Calculated properties

CaPt7Sb2P2 (space group No. 139), substitutional indium on the antimony site, substitution level 1/4 by PET-OMat-S (machine-learned potential) -> substitution energy E_sub 0.18 eV
ordered Mg0.25Cd0.25Zn0.5S (space group No. 121) by r2SCAN -> unit cell dimension a 5.550 Å, unit-cell edge length c 11.26 Å
IrPdCuGa (space group No. 216), (110) face, 10.6 Å slab by BEEF-vdW -> electronic density of states near the Fermi level (within about 0.2 eV) 0.539 states/eV per atom
gamma-cupric molybdate (space group No. 2), substitutional iron on the copper site (site 1 of 3), substitution level 1/6 by PBEsol -> computed occupied-unoccupied gap 0.000 eV